When LiTlMoO₄ (space group R3) is calculated with r²SCAN (remark: without LO-TO splitting), the highest optical phonon frequency at Γ is 929 cm^-1.
We ran r²SCAN on PdGeS (space group R3) (remark: without LO-TO splitting) and found that its highest optical phonon frequency at Γ is 353 cm^-1.
When CsGaO₂ (space group Cm) is calculated with r²SCAN (remark: without LO-TO splitting), the highest optical phonon frequency at Γ is 844 cm^-1.
We ran r²SCAN on NaAgSc₂S₄ (space group R3̄m) (remark: without LO-TO splitting) and found that its highest optical phonon frequency at Γ is 373 cm^-1.
When ullmannite-type BiIrTe is calculated with r²SCAN (remark: without LO-TO splitting), the highest optical phonon frequency at Γ is 182 cm^-1.
When Rb₂GeI₂Br₂ (space group Fmm2) is calculated with r2SCAN+rVV10 (remark: without LO-TO splitting), the highest optical phonon frequency at Γ is 99 cm^-1.
When Na₃ScBr₆ (space group P3̄1c) is calculated with r²SCAN (remark: without LO-TO splitting), the highest optical phonon frequency at Γ is 287 cm^-1.
When Li₄SeBr₂ (space group R3m) is calculated with r2SCAN+D4 (remark: without LO-TO splitting), the highest optical phonon frequency at Γ is 387 cm^-1.
We ran r2SCAN+rVV10 on PbSiTe3 (space group Cmc21) (remark: without LO-TO splitting) and found that its highest optical phonon frequency at Γ is 371 cm^-1.
We ran r2SCAN+rVV10 on NaSbP₂Se₆ (space group P2₁) (remark: without LO-TO splitting) and found that its highest optical phonon frequency at Γ is 514 cm^-1.
When Ti₂O₃S (space group C2) is calculated with PBEsol (remark: without LO-TO splitting), the highest optical phonon frequency at Γ is 1006 cm^-1.
When Hf₂GeN₂I₄ (space group Pm) is calculated with r2SCAN+D4 (remark: without LO-TO splitting), the highest optical phonon frequency at Γ is 654 cm^-1.